{"formula": "the reaction Ir(acac)* → Ir* + acac* on Ir(111)", "case": "acac: acetylacetonate", "xc": "r2SCAN+rVV10//rev-vdW-DF2", "remark": "this method puts whole depositions too far uphill", "reaction energy with each species adsorbed separately [eV]": 0.57}
{"formula": "reaction ZrBr2(g) + e⁻ → ZrBr(g) + Br⁻(g)", "xc": "ωB97M-V//ωB97X-D3(BJ)", "remark": "not checked against measurements; a ground state's spin is unsure", "thermochemical reaction threshold ΔE(0 K) [eV]": 1.38}
{"formula": "OH-terminated amorphous TiO2 (4.1 OH nm⁻²)", "case": "reaction [C4H11O3P]* + Ru(tmm)(CO)3 → [C4H11O3P]Ru(tmm)(CO)2* + CO (Ru(tmm)(CO)3 = tricarbonyl(trimethylenemethane)ruthenium) at a full inhibitor layer of butylphosphonic acid (bound by BuPO3H2 + OH* → PC4H10O3* + H2O; 3.4 per nm²), slab cell with a surface area of 1.46 nm²", "xc": "ωB97M-V//r2SCAN+rVV10", "remark": "not checked against measurements; one patch of a glass that a learned potential made", "final-state energy with products adsorbed, relative to reactants at infinite separation [eV]": 0.37}
{"formula": "gas-phase reaction NbCl4 → NbCl3 + Cl", "xc": "r2SCAN-D4//PBE0-D3(BJ)", "remark": "not checked against measurements", "298 K enthalpy of reaction [kJ mol⁻¹]": 414.7}
{"formula": "bare RuAl(110)", "case": "surface Al atom (bonded to 6 Ru and 2 Al, and to O of the adsorbate; 0.1 Å above the adsorbate-free surface's top heavy atom) beside intact adsorbed CF3COOH, coverage 1.00 per nm²", "xc": "PBEsol ΔSCF on r2SCAN+rVV10 geometries", "remark": "its lab check passed, but had no case like this", "ΔBE(Al 2p3/2) vs. the substrate peak [eV]": 0.65}
{"formula": "Nb7B6C3", "sg": "Cmmm, No. 65", "case": "crystal structure from r2SCAN, cell edges a, c, b in order of increasing length", "xc": "hybrid DFT (HSE06)", "product of bulk resistivity and electron mean free path for current along a, with constant mean free path [×10⁻¹⁶ Ω m²]": 19.7, "product of bulk resistivity and electron mean free path for current along b, with constant mean free path [×10⁻¹⁶ Ω m²]": 51.2, "ρλ along the c axis at constant λ [×10⁻¹⁶ Ω m²]": 21.5, "ρ·λ (constant-MFP model, with ρ taken as 3/Tr σ) [×10⁻¹⁶ Ω m²]": 25.7}
{"formula": "a shorted capacitor of tetragonal (P4mm) BaTiO3 (001) between Au(001) electrodes", "case": "16 cation planes thick, ending in TiO2 below and BaO above, fcc Au strained to fit the film, abrupt single-domain model, polarized toward the top interface, reached by spontaneous reversal from the opposite polarity, planes counted from the interface that the polarization points away from", "xc": "r2SCAN+rVV10", "remark": "not checked against measurements", "Bader charge averaged over the cations in cation plane 7 [e]": 2.30, "Bader charge averaged over the cations in cation plane 8 [e]": 1.56, "Bader charge averaged over the cations in cation plane 9 [e]": 2.30, "Bader charge averaged over the cations in cation plane 10 [e]": 1.56, "Bader charge averaged over the cations in cation plane 11 [e]": 2.30, "Bader charge averaged over the cations in cation plane 12 [e]": 1.56}
{"formula": "N on O's site in amorphous In-Ga-Zn oxide (In:Ga:Zn = 1:2:1)", "case": "at an O site originally bonded to Ga at 1.84 Å, Ga at 1.87 Å, Zn at 2.33 Å, Fermi level at the conduction band minimum, against ½N2 and ½O2", "xc": "hybrid DFT (HSE06)", "remark": "a learned potential made the glass; not checked against measurements, and a related check on crystals missed; a single hole may be bound too weakly; one site in one model", "charged-state formation energy (q = 0) [eV]": 4.43}
{"formula": "isolated neutral Be–Y diatomic system", "case": "lowest-lying electronic state obtained", "xc": "scalar-relativistic r2SCAN", "energy of the second-lowest electron configuration found relative to the lowest at r = 0.1 Å [eV]": 0.78, "energy of the second-lowest electron configuration found relative to the lowest at r = 0.125 Å [eV]": 0.57, "energy of the second-lowest electron configuration found relative to the lowest at r = 0.15 Å [eV]": 0.51, "energy of the second-lowest electron configuration found relative to the lowest at r = 0.2 Å [eV]": 0.50, "energy of the second-lowest electron configuration found relative to the lowest at r = 0.25 Å [eV]": 0.33, "energy of the second-lowest electron configuration found relative to the lowest at r = 0.3 Å [eV]": 0.24}
{"formula": "4H-SiC", "sg": "P6_3mc, No. 186", "case": "carbon divacancy (V_C–V_C), C(h) and C(k) sites, total magnetization 1 μ_B (q = +3) and 0 μ_B (q = +2)", "xc": "hybrid DFT (HSE06)", "remark": "the pair isn't bound at some charges; such values missed their lab check", "reorganisation energy λ for q = +3, starting at the q = +2 equilibrium geometry [eV]": 0.63, "reorganisation energy λ for q = +2, starting at the q = +3 equilibrium geometry [eV]": 0.60}
{"formula": "appearance of Hf⁺ from gas-phase HfS under electron impact (co-products: S + 2 e⁻)", "xc": "r2SCAN-D4//ωB97X-D3(BJ)", "remark": "not checked against measurements; includes a large, rough spin-orbit shift; an atom's spin-orbit lowering may be too small", "thermochemical reaction threshold ΔE(0 K) [eV]": 12.40}
{"formula": "reaction AlH3(NH3)(g) + e⁻ → AlH2(NH3)(g) + H⁻(g)", "xc": "ωB97M-V//ωB97X-D3(BJ)", "remark": "not checked against measurements", "thermochemical reaction threshold ΔE(0 K) [eV]": 3.07}
{"formula": "glassy HfAl2O5", "case": "reaction Al-O + H2O → Al-OH + H-O of one molecule with one Al-O bond, for cleavage of an individual 1.71 Å Al–O bond chosen for a low-lying transition state, target Al bearing 4 O, departing O shared by 2 Al and 1 Hf at 123° and 128° to that bond", "xc": "rev-vdW-DF2 on r2SCAN+rVV10 geometries", "remark": "the same calculation in r2SCAN+rVV10 missed its lab check on reaction energies; a learned potential made the glass; other bonds change too; the search is unsure in glasses with a metal; the attacked bond doesn't fully break", "energy of the product minus that of the free molecule plus the empty glass [eV]": 0.17}
{"formula": "reaction Mo(Cp)* → Mo(cyclo[CCHCHCHCH])* + H* on Si-terminated Mo3Si(110)", "xc": "RPBE//rev-vdW-DF2", "remark": "this method puts whole depositions too far uphill", "reaction energy with each species adsorbed separately [eV]": 0.82}
{"formula": "gas-phase reaction Ga(acnac) → Ga + acnac", "case": "acnac: 4-methylamino-3-penten-2-onato", "xc": "a collision-limit estimate on ωB97M-V//PBE0-D3(BJ)", "remark": "not checked against measurements", "log10 k∞ (s⁻¹), upper bound, 200 °C": -26.0, "log10 k∞ (s⁻¹), upper bound, 300 °C": -18.4, "log10 k∞ (s⁻¹), upper bound, 400 °C": -13.1}
{"formula": "isolated neutral Be–Cl diatomic system", "case": "lowest-lying electronic state obtained", "xc": "scalar-relativistic r2SCAN", "energy of the highest occupied orbital at an internuclear distance of 0.07 Å [eV]": -2.57, "energy of the highest occupied orbital at an internuclear distance of 0.1 Å [eV]": -2.69, "energy of the highest occupied orbital at an internuclear distance of 0.125 Å [eV]": -2.79, "energy of the highest occupied orbital at an internuclear distance of 0.15 Å [eV]": -2.70, "energy of the highest occupied orbital at an internuclear distance of 0.2 Å [eV]": -2.57, "energy of the highest occupied orbital at an internuclear distance of 0.25 Å [eV]": -2.49}